{"formula": "SnGeSb4Te8", "sg": "C2/m", "case": "neutral Sb vacancy (site 2 of 2), 42 atoms per supercell, pure elements as reference", "xc": "rVV10", "remark": "doubtful", "defect formation energy [eV]": 1.5}
{"formula": "GaAlInP3(11-20) slab", "sg": "P3m1", "case": "d_slab = 4.0 Å", "xc": "HSE06", "ionization energy [eV]": 6.1}
{"formula": "Sn2Ge4TeSe5", "sg": "P1", "xc": "PBEsol", "volume [Å³/atom]": 24}
{"formula": "SnSi3O8", "sg": "Cmmm", "case": "neutral O vacancy (next to 3 Si), 24-atom cell, from the pure elements", "xc": "PBEsol", "defect formation energy [eV]": 6.2}
{"formula": "Ti2ZrNbSi8", "sg": "Cm", "case": "Ge atom occupying a Si lattice site (site 3 of 6), 1/32 substitution", "xc": "r2SCAN", "density of states within about 0.4 eV of the Fermi level [states/eV per atom]": 0.321}
{"formula": "titanium nitride(110) slab", "case": "d_slab = 8.9 Å", "xc": "WC", "density of states within about 0.2 eV of the Fermi level [states/eV per atom]": 0.386}
{"formula": "Ti3Ta2NbC6(100) slab", "sg": "C2/m", "case": "d_slab = 14.0 Å", "xc": "PBE", "surface energy [J/m2]": 3.5}
{"formula": "K3TlCl4", "sg": "Pm-3m", "xc": "PBE", "bulk modulus [GPa]": 17}